Calculated properties

Calculations on Rh5Cr (Cmmm) with r2SCAN meta-GGA yield a formation energy per atom of -0.10 eV atom⁻¹. Calculations on tetrapalladium sulfide (P-42_1c) with r2SCAN meta-GGA yield a formation energy per atom of -0.22 eV atom⁻¹. Measurements on it find a formation enthalpy of -16.5 kcal/mol (298 K). With r2SCAN meta-GGA, we obtain for Co15MnMg16Ge16 (I-42m) a formation energy per atom of -0.21 eV atom⁻¹. Calculations on CrCd8Hg3Te12 (P1) with r2SCAN+rVV10 yield a formation energy per atom of -0.38 eV atom⁻¹. Calculations on Sc2Mg3Hg3 (P63/mcm) with r2SCAN meta-GGA yield a formation energy per atom of -0.32 eV atom⁻¹. With HSE06 hybrid DFT, we obtain for In2ZnCu2S5 (Cm) a formation energy per atom of -0.69 eV atom⁻¹. Calculations on Cd5Se4S (R3m) with r2SCAN meta-GGA yield a formation energy per atom of -0.77 eV atom⁻¹. With HSE06+D3, we obtain for Li2BaSnSe4 (Ama2) a formation energy per atom of -1.35 eV atom⁻¹. Calculations on orthorhombic tin tungstate with r2SCAN meta-GGA yield a formation energy per atom of -2.02 eV atom⁻¹. Experimentally, SnWO4 (phase not stated) has a formation enthalpy of -1163 kJ/mol, or -2.009 eV/atom (298 K). Calculations on SnGa16Ge7S8 (I-4) with r2SCANh yield a formation energy per atom of -0.38 eV atom⁻¹. Calculations on Ta4Ni9Cu3 (Pmm2) with r2SCAN meta-GGA yield a formation energy per atom of -0.24 eV atom⁻¹. With r2SCAN meta-GGA, we obtain for Pt3Ca2O8 (C2/m) a formation energy per atom of -1.52 eV atom⁻¹. With r2SCAN meta-GGA, we obtain for ZrMoAl6 (P4/mmm) a formation energy per atom of -0.41 eV atom⁻¹. With r2SCAN meta-GGA, we obtain for Bi4Pt4CaBa2 (Immm) a formation energy per atom of -0.71 eV atom⁻¹. With r2SCAN meta-GGA, we obtain for zirconia (Pca2_1) a formation energy per atom of -3.73 eV atom⁻¹. Experimentally, ZrO2 (monoclinic, P21/c) has a formation enthalpy of -1100 kJ/mol (298 K). Calculations on RhNd6Te5 (C2/m) with r2SCAN meta-GGA yield a formation energy per atom of -1.55 eV atom⁻¹. Calculations on MgCd2Se2S (Imm2) with r2SCAN+rVV10 yield a formation energy per atom of -1.00 eV atom⁻¹. With r2SCAN+U+rVV10, we obtain for MoCa2O4 (Pbca) a formation energy per atom of -2.81 eV atom⁻¹. Calculations on MgNiIn (Fddd) with DFT (PBEsol) yield a formation energy per atom of -0.23 eV atom⁻¹. Calculations on Hf2Sb2H (C2/m) with r2SCAN meta-GGA yield a formation energy per atom of -0.60 eV atom⁻¹. Calculations on BiBeHf (Cmcm) with r2SCAN+rVV10 yield a formation energy per atom of -0.29 eV atom⁻¹. Calculations on hafnon (hafnium silicate) with r2SCAN+rVV10 yield a formation energy per atom of -3.51 eV atom⁻¹. When it is measured, the formation enthalpy is -2050.6 kJ/mol (hafnon (zircon structure), 298 K, drop solution calorimetry). With r2SCAN meta-GGA, we obtain for SnIr4Mg3 (Pmmm) a formation energy per atom of -0.38 eV atom⁻¹. Calculations on Y2AsS (R-3m) with r2SCAN meta-GGA yield a formation energy per atom of -2.07 eV atom⁻¹. Calculations on Os3Ir (Fm-3m) with r2SCAN meta-GGA yield a formation energy per atom of 0.87 eV atom⁻¹. With DFT (PBEsol), we obtain for Sc4V23NiGe24 (C2) a formation energy per atom of -0.49 eV atom⁻¹. Calculations on MoP4 (C2/c) with r2SCAN meta-GGA yield a formation energy per atom of -0.39 eV atom⁻¹. With r2SCAN+rVV10, we obtain for Ga2ZnNb (P4/mmm) a formation energy per atom of -0.25 eV atom⁻¹. Calculations on KTl2BSe3 (P21/m) with r2SCAN+rVV10 yield a formation energy per atom of -0.62 eV atom⁻¹. With r2SCAN+rVV10, we obtain for Ti3AlB4 (Pmmm) a formation energy per atom of -0.92 eV atom⁻¹. With r2SCAN+rVV10, we obtain for Ba2RhCu (P63/mmc) a formation energy per atom of -0.17 eV atom⁻¹. With r2SCANh, we obtain for Ga26SnN27 (Fm-3m) a formation energy per atom of -0.15 eV atom⁻¹.